RPBE on rescaled r²SCAN geometries predicts that the bound vacancy–iodine pair in Al (Fm-3m) (equilibrium vacancies, 1 bar HI + 1 bar H2, compound formation excluded) (remark: not checked against measurements) has a log₁₀ solubility of I (I/host atomic ratio) at 100 °C of -48.0, a log₁₀ solubility of I (I/host atomic ratio) at 400 °C of -28.8 and a log₁₀ solubility of I (I/host atomic ratio) at 800 °C of -19.8.